First-principles data

We ran B3LYP-D4/C-PCM with no outer waters on [Zn(C2H2N3)(H2O)5]+ in water (octahedral, singlet, ligand bound by 1 ring N; ligand, in any protonation state: 1,2,3-triazole) and found that its bond distance between the zinc centre and the N donor in the ligand ring is 2.046 Å, its distance from Zn to the nearest coordinated water oxygen is 2.106 Å and its longest Zn–water bond distance is 2.185 Å.
When BH2 adsorbed on Ru(0001) precovered with 5.9 Cl per nm² (1.02 nm² cell) is calculated with RPBE//rev-vdW-DF2 (remark: the same calculation in rev-vdW-DF2 missed its lab check on clean surfaces), the formation energy (reference species: BH3(g), H2(g)) is -1.53 eV and the change in E_ads with respect to the pristine surface (positive = less strongly bound) is 0.24 eV.